Computed values

Compound; Space group; Theory; Bulk elastic modulus [GPa]
Sr₃GeS; Pm3̄m, #221; MACE-MPA-0 (machine-learned potential); 22